DFT results

interstitial H near the interface of amorphous Al2O3 on amorphous SiO2, 0.3 Å into the amorphous SiO2 from interface 2, bonded to 1 O at charge +1, bonded to 1 Al at charge -1; HSE (remark: one site in one model; its depth differs with its charge; this method missed its lab check); +1/-1 trap level above the valence band edge of amorphous Al2O3: 3.85 eV; Ec − E(+1/-1), amorphous Al2O3: 1.58 eV; +1/-1 trap level above the valence band edge of amorphous SiO2: 4.34 eV; Ec − E(+1/-1), amorphous SiO2: 3.13 eV